With CCSD(T)//ωB97X-D3(BJ), we obtain for the gas-phase dissociative ionization e⁻ + WMe5 → WMe4 + CH3⁺ + 2 e⁻ (remark: not checked against measurements) a thermochemical onset at 0 K of 11.60 eV.
Calculations on the reaction Fe(CO)3(NH3)(g) + e⁻ → Fe(CO)2(NH3)⁻(g) + CO⁺(g) + e⁻ with CCSD(T)//ωB97X-D3(BJ) (remark: not checked against measurements; some of this molecule's thresholds have a large triples correction; spin-contaminated; a ground state's spin is unsure) yield a thermochemical onset at 0 K of 15.24 eV.
With PBE0-D3(BJ)//ωB97X-D3(BJ), we obtain for the gas-phase dissociative electron attachment e⁻ + LaEt2(NH2) → LaEt(NH2) + C2H5⁻ (remark: not checked against measurements) a thermochemical onset at 0 K of 2.86 eV.
With CCSD(T)//ωB97X-D3(BJ), we obtain for the gas-phase dissociative electron attachment e⁻ + La(iPrCp) → La + iPrCp⁻ (remark: not checked against measurements; a ground state's spin is unsure; spin-contaminated; an atom's spin-orbit lowering may be too small) a thermochemical onset at 0 K of 2.30 eV.
With B2GP-PLYP-D3(BJ)//ωB97X-D3(BJ), we obtain for the gas-phase dissociative electron attachment e⁻ + Mg(OH)(hfac) → Mg(hfac)⁻ + OH (hfac: hexafluoroacetylacetonato) (remark: not checked against measurements; a ground state's spin is unsure) a thermochemical onset at 0 K of 3.09 eV.
With B2GP-PLYP-D3(BJ)//ωB97X-D3(BJ), we obtain for the gas-phase dissociative ionization e⁻ + LaH(NEtMe)2 → LaH(NEtMe)⁺ (rearranged) + NEtMe + 2 e⁻ (remark: not checked against measurements) a thermochemical onset at 0 K of 8.54 eV.
Calculations on the gas-phase dissociative ionization e⁻ + InMe3(NCMe) → InMe2(NCMe) + CH3⁺ + 2 e⁻ (NCMe: acetonitrile) with CCSD(T)//ωB97X-D3(BJ) (remark: not checked against measurements) yield a thermochemical onset at 0 K of 12.64 eV.
With B2GP-PLYP-D3(BJ)//ωB97X-D3(BJ), we obtain for the gas-phase dissociative ionization e⁻ + Ti(NH2)(NMe2) → Ti(NH2) + NMe2⁺ (rearranged) + 2 e⁻ (remark: not checked against measurements; a structure keeps a stray imaginary mode) a thermochemical onset at 0 K of 9.35 eV.
Calculations on the gas-phase dissociative ionization e⁻ + CrO2(OEt)2 → CrO(OEt)2 + O⁺ + 2 e⁻ with ωB97M-V//ωB97X-D3(BJ) (remark: not checked against measurements; the double hybrid and the other functionals disagree) yield a thermochemical onset at 0 K of 17.83 eV.
Calculations on the gas-phase dissociative ionization e⁻ + CoCp(CO)(NCMe) → Co(CO)(NCMe) + Cp⁺ + 2 e⁻ (NCMe: acetonitrile) with PBE0-D3(BJ)//ωB97X-D3(BJ) (remark: not checked against measurements; a ground state's spin is unsure) yield a thermochemical onset at 0 K of 10.92 eV.
Calculations on the gas-phase ion-pair formation e⁻ + La(OEt)3 → La(OEt)2⁺ + OEt⁻ + e⁻ with r2SCAN-D4//ωB97X-D3(BJ) (remark: not checked against measurements) yield a thermochemical onset at 0 K of 7.57 eV.
Calculations on the gas-phase ion-pair formation e⁻ + WO2(OtBu)2 → WO(OtBu)2⁺ + O⁻ + e⁻ with ωB97M-V//ωB97X-D3(BJ) (remark: not checked against measurements) yield a thermochemical onset at 0 K of 12.25 eV.
With CCSD(T)//ωB97X-D3(BJ), we obtain for the gas-phase ion-pair formation e⁻ + Rh(dmae) → Rh⁻ + dmae⁺ (rearranged) + e⁻ (dmae: 2-dimethylaminoethoxo) (remark: not checked against measurements; a ground state's spin is unsure; an atom's spin-orbit lowering may be too small) a thermochemical onset at 0 K of 6.95 eV.
Calculations on the gas-phase dissociative ionization e⁻ + Fe(CO)4(NMe3) → Fe(CO)3(NMe3) + CO⁺ + 2 e⁻ with B2GP-PLYP-D3(BJ)//ωB97X-D3(BJ) (remark: not checked against measurements; the double hybrid and the other functionals disagree; spin-contaminated) yield a thermochemical onset at 0 K of 17.14 eV.
Calculations on the gas-phase dissociative ionization e⁻ + NbCl4(OSiMe3) → NbCl3(OSiMe3) + Cl⁺ + 2 e⁻ with ωB97M-V//ωB97X-D3(BJ) (remark: not checked against measurements) yield a thermochemical onset at 0 K of 16.05 eV.
Calculations on the gas-phase dissociative ionization e⁻ + WCl4(OiPr)2 → WCl4(OiPr)⁺ + OiPr + 2 e⁻ with PBE0-D3(BJ)//ωB97X-D3(BJ) (remark: not checked against measurements) yield a thermochemical onset at 0 K of 10.70 eV.